- SrPtMnGe2 (I-4m2): vdW-DF (remark: doubtful: it includes the strain energy of another functional's geometry) E$_f$ -0.5 eV/atom